DFT results

Task: estimate the DFT-PBEsol result for Ti<sub>3</sub>Fe<sub>6</sub>In<sub>2</sub>Ga [Immm, #71].
Answer: E<sub>mix</sub> (ref. TiFe<sub>2</sub>In and TiFe<sub>2</sub>Ga, both Fm-3m) 7.679 meV atom⁻¹, Poisson's ratio (Voigt–Reuss–Hill average) 0.285, aggregate compressional wave velocity V<sub>P</sub> 6.216 km/s, polycrystalline transverse sound velocity 3.407 km/s and θ<sub>D</sub> from elastic constants 481.9 K